Q: What does ωB97X-D3(BJ) give for the reactant complex of the gas-phase ligand exchange HfHI3 + AlH3 → HfH2I2 + AlH2I (singlet)?
A: The Mayer bond order (MBO) of the additional H–Al bond linking the reactants is 0.57 and the sum of Hirshfeld atomic charges Σq over the fragment from reactant 1 is -0.13 e.

Q: What does ωB97X-D3(BJ) give for the pre-reactive complex for gas-phase ligand exchange between HfH3I and AlH3 to form HfH4 and AlH2I (spin singlet)?
A: The Mayer bond order (MBO) of the additional H–Al bond linking the reactants is 0.65 and the sum of Hirshfeld atomic charges Σq over the fragment from reactant 1 is -0.12 e.